Mg on Ga's site with added H near the interface of amorphous SiO2 on amorphous InGaZnO4, 2.7 Å into the amorphous InGaZnO4 from interface 1 by HSE (remark: one site in one model; not checked against measurements) => binding energy (positive if bound) relative to interstitial H 6.0 Å into the amorphous InGaZnO4 (Fermi level at the VBM of amorphous InGaZnO4) -0.30 eV, binding energy (positive if bound) relative to interstitial H 6.0 Å into the amorphous InGaZnO4 (Fermi level at mid-gap of amorphous InGaZnO4) 0.49 eV, binding energy (positive if bound) relative to interstitial H 6.0 Å into the amorphous InGaZnO4 (Fermi level at the CBM of amorphous InGaZnO4) 0.49 eV